We ran r²SCAN (Freysoldt) on threefold-coordinated N adjacent to Nb in 6 nm HfO2 on 3.5 nm SiO2 and found that its memory window (MW) is 2.00 V.